Computed values

Calculations on Cr4Si4O13 (P-1) with r²SCAN+U yield an average net Bader charge per Cr atom of 1.72 e, an average net Bader charge per Si atom of 3.32 e and an average net Bader charge per O atom of -1.55 e.
Calculations on C4H2O3 (P212121) with r2SCAN yield a non-SOC r2SCAN band gap of 3.04 eV.
Calculations on AlGaCu4 (C2/m) with r2SCAN yield a per-atom electron population of the occupied Al(3p) states of 2.7 and a DOS-weighted average of E − EF over occupied Al 3p states of -4.43 eV.
Calculations on NiLa3SiS7 (P1) with r2SCAN yield a Pugh ratio (K/G) of 2.05, a longitudinal wave velocity of 4.94 km/s, a transverse elastic wave velocity vt of 2.69 km/s, an average speed of sound of 3.00 km/s, a TD of 315 K and a glass limit of κ_lat of 0.72 W/(m·K).
Calculations on sodium aluminum double tungstate (NaAlW2O8) (C2/c) with r2SCAN yield a sodium electric field gradient (Vzz) of 0.49 ×10²¹ V/m², a Na quadrupolar asymmetry parameter ηQ of 0.17, a modulus of the sodium nuclear quadrupole coupling e²Qq/h of 1.23 MHz, a max. NQR freq. (Na) of 0.617 MHz, an aluminum electric field gradient (Vzz) of 0.60 ×10²¹ V/m² and an Al quadrupolar asymmetry parameter ηQ of 0.34.
Calculations on La4Ba3O9 (R3) with r2SCAN yield a Pugh ratio (K/G) of 3.01, a longitudinal wave velocity of 4.82 km/s, a transverse elastic wave velocity vt of 2.31 km/s, an average speed of sound of 2.60 km/s, a TD of 286 K and a glass limit of κ_lat of 0.72 W/(m·K).
With r2SCAN, we obtain for AlMn4Ta3 (P4/mmm) a bulk elastic modulus of 175 GPa.
With r2SCAN, we obtain for NaSrInF6 (P-31c) a me* of 0.62 mₑ.